DFT results

| Crystal | System | Theory | Remark | Log10 of the uptake rate on Cu(111) over that on SiOCH (150 °C) | Log10 of the uptake rate on Cu(111) over that on SiOCH (250 °C) | Log10 of the uptake rate on Cu(111) over that on SiOCH (350 °C) |
|---|---|---|---|---|---|---|
| bare Cu(111) versus methylated amorphous SiO₂ (a model of SiOCH), with 2.8 Si-CH₃ and 1.4 OH per nm² | initial uptake of triethylaluminium after the inhibitor (dimethylamino)trimethylsilane (100 Pa; a full layer wherever it stays), precursor partial pressure 10 Pa | transition-state theory on r²SCAN+rVV10 (no better than guessing on published processes) | this method missed its lab check on sticking probabilities; first steps on ideal surfaces, not a film's selectivity; one patch of a glass that a learned potential made; the slab may have a lower form; this approach missed its lab check on selectivity; uptake on Cu(111) may be too high | 11.9 | 10.8 | 9.6 |